Simulation summary

| formula | system | method | remark | decadic logarithm of the forward rate coefficient in s⁻¹ at 200 °C | decadic logarithm of the forward rate coefficient in s⁻¹ at 300 °C | decadic logarithm of the forward rate coefficient in s⁻¹ at 400 °C |
|---|---|---|---|---|---|---|
| the reaction Ir(cod)(Cp)* → Ir(cyclo[CCH2CH2CHCHCH2CH2CH])(Cp)* + H* on Ir(211) precovered with 1.6 (Cp) per nm² | 1.82 nm² cell, cod: 1,5-cyclooctadiene | harmonic transition-state theory on rev-vdW-DF2 | this method missed its lab check on clean surfaces' barriers; an adsorbate's ring lies on the surface, and has nearly left its metal; the barrier may be far too high, as the path may not begin at the reactant's lowest pose; may be too fast, as any rise to the separated fragments isn't counted | 6.5 | 7.6 | 8.5 |